Simulation summary

Task: estimate the PBE result for monoclinic CuSn$_5$O$_6$ [#8].
Answer: cell volume per atom 18.8 Å³/atom